Task: estimate the r2SCAN result for RbNbNiS3 (P21/m).
Answer: quadrupole coupling size (Ni) 8.69 MHz, highest NQR line (Ni) 4.54 MHz, field gradient Vzz (Nb) -5.93 ×10²¹ V/m², field gradient's asymmetry (Nb) 0.51, quadrupole coupling size (Nb) 45.9 MHz and highest NQR line (Nb) 7.49 MHz

Q: What does r2SCAN give for Ba2Ag5CmS6 (C2/m)?
A: The net moment is 0.00 μB per formula unit.